Compound & Space group & Case & Method & Result \\
\hline
PdHfSb & P-62m & +0.5% isotropic strain within the (0001) plane & r²SCAN & lattice strain Δd/d$_0$ of the (0001) planes -0.614 % \\
Zn$_2$Pt$_3$Mg$_3$ & Immm & +1% isotropic strain within the (001) plane & GGA-PBEsol & calculated electronic band gap 0.00 eV \\
V$_2$CsS$_2$O & P4/mmm & - & LDA & atomic volume 18.0 Å^3/atom \\
VNb$_{11}$ & Cmmm & - & r²SCAN & density of states within about 0.4 eV of the Fermi energy 1.403 states/eV per atom; VRH shear modulus G 26.22 GPa; E$_{VRH}$ 74.91 GPa; Poisson's ratio (Voigt–Reuss–Hill average) 0.429; speed of sound (longitudinal, polycrystalline) 4.995 km/s; aggregate shear-wave velocity V$_S$ 1.766 km/s \\